Calculated properties

At the rev-vdW-DF2 level, a neutral vacancy on the Se sublattice (site 3 of 5) in HfPt4Se10 (P-3m1) (45-atom supercell, referenced to the pure elements) (remark: doubtful: it includes the strain energy of another functional's geometry) shows a ΔEf of 1.8 eV.
According to HSE06, a substitutional C impurity at the Ge site in Ge3Si3N8 (P-6) (substituted fraction x = 1/6) has a computed largest gap near EF of 4.053 eV and a computed energy gap between occupied and unoccupied states of 4.053 eV.
At the r2SCAN level, CaNiSi2 (C2/c) shows an electronic density of states near the Fermi level (within about 0.4 eV) of 0.388 states/eV per atom.
According to LDA, the (0 1 0) face of Sn3Ge2Si (Cm) (film thickness: 8.6 Å, termination: H) has an E_vac − E_CBM of 3.8 eV.
At the BLYP level, the (100) surface of LaIrGa3 (I4mm) (8.6 Å film) shows an electron work function of 3.3 eV.
According to LDA, Zr substituting for La in LaAg4Zn (F-43m) (1 in 4) has an electronic density of states near the Fermi level (within about 0.4 eV) of 0.469 states/eV per atom.
At the r2SCAN level, the (1 0 0) face of Pb3Sn2Se5 (Immm) (8.5 Å thick layer) shows a computed bandgap of 1.2 eV.
According to r2SCAN, Cd substituting for In in InGaAl2Sb4 (I-4) (1 in 5) (remark: doubtful) has a substitutional energy of 0.7 eV.
According to MEAM (force field), MnCo4 (I4/m) (remark: without LO-TO splitting) has a highest optical phonon frequency at Γ of 247 cm^-1.
At the PBEsol level, the (1 0 0) face of HfAu5 (C2/m) (17.6 Å thick layer) (remark: doubtful) shows an electronic density of states near the Fermi level (within about 0.2 eV) of 0.451 states/eV per atom.
At the r²SCAN+D4 level, a neutral vacancy on the I sublattice (4-fold site) in O2I (P2_1/c) (O-rich limit, 24-atom supercell) (remark: doubtful: it includes the strain energy of another functional's geometry) shows a ΔEf of 0.7 eV.
At the PBEsol level, a substitutional Pt impurity at the Co site in inverse Heusler Mn2CoGe (F-43m) (substituted fraction x = 1/8) (remark: doubtful) shows a substitutional energy of 0.3 eV.
At the r2SCAN level, the (110) surface of Sn2SSe2Te (Imm2) (5.4 Å film) shows an E_vac − E_CBM of 4.6 eV.
At the r2SCAN level, InAlTe3 (R3m) shows an electronic density of states near the Fermi level (within about 0.2 eV) of 0.225 states/eV per atom.
At the HISS level, the (0 1 0) face of Ga3P2As (Cc) (17.5 Å thick layer) shows a computed Eg^dir of 2.375 eV.
According to MS2, the (0 1 0) face of Ga2AlPAs2 (Imm2) (5.9 Å thick layer) has an ionization energy of 5.6 eV.
At the r²SCAN+rVV10 level, a substitutional Fe impurity at the Cu site in Mg6Pd2Cu (P-3m1) (substituted fraction x = 1/4) shows a substitutional energy of 1.3 eV.
According to PET-OMAD-S (machine-learned potential), In3Te (Pnma) has a volume of 28 Å3/atom.
At the vdW-DF-cx level, Ge2Si3C3 (Amm2) shows an electronic density of states near the Fermi level (within about 0.4 eV) of 0.117 states/eV per atom.
According to HSE06, Sr2Mg6Zn3 (P31m) has an electronic density of states near the Fermi level (within about 0.4 eV) of 0.529 states/eV per atom.
At the r2SCAN level, CoIr2Ni3GeSi5 (Pmm2) shows a ρ of 9.343 g/cm^3, a mean NN distance of 2.334 Å, an a of 2.909 Å, a cell parameter along the b axis of 3.468 Å, a lattice parameter c of 14.66 Å and a mean separation ⟨d⟩ between cobalt and its 6 closest neighbors of 2.419 Å.
At the r²SCAN+D3(BJ) level, a sheet of TiSn4S9Se (Cm) (2 layers) shows a computed Eg^dir of 0.891 eV.
At the PBEsol level, NbAuAl (I4mm) shows an electronic density of states near the Fermi level (within about 0.2 eV) of 0.581 states/eV per atom, a mean Fermi speed of 3.712 10⁵ m/s, a G_VRH of 63.19 GPa, a Young's modulus (Voigt–Reuss–Hill average) of 168.6 GPa, a C11 of 240.6 GPa and a C12 of 129.1 GPa.
According to rev-vdW-DF2, Np4O4IBr3 (I4mm) has a total magnetic moment per atom of 1.3 μ_B/atom.